When the initial uptake of dichlorobis(cyclopentadienyl)hafnium with no inhibitor on clean platinum (111) versus OH-terminated amorphous SiO2 (4.1 OH/nm²) (partial pressure of the precursor: 10 Pa) is calculated with transition-state theory on optB88-vdW//r2SCAN+rVV10 (no better than guessing on published processes) (remark: r2SCAN+rVV10 missed its lab check on sticking probabilities; first steps on ideal surfaces, not a film's selectivity; one patch of a glass that a learned potential made; the reference surface relaxed to a lower form; the slab has a lower form; this approach missed its lab check on selectivity; uptake on Pt(111) may be too high; uptake on SiO2 may be too low), the log10 of the Pt(111)/SiO2 uptake rate ratio at 250 °C is 2.2 and the log10 of the Pt(111)/SiO2 uptake rate ratio at 350 °C is 2.9.